Calculated properties

With HSE06 (partly with r2SCAN force constants) + T-matrix and Boltzmann transport, we obtain for a Na dopant on a C site (Na_C) in 3C-silicon carbide [No. 216] (off-centre Na configuration, q = +3, n_def = 1 × 10^20 cm^-3, phonon–electron scattering omitted) (remark: the same calculation in r2SCAN missed its lab check on dopants that give free carriers; from a small supercell, whose images affect the defect strongly; rough, as an atom is too loosely held to be harmonic) a lattice thermal conductivity at 300 K (with only the defect's mass change) of 492 W/(m K).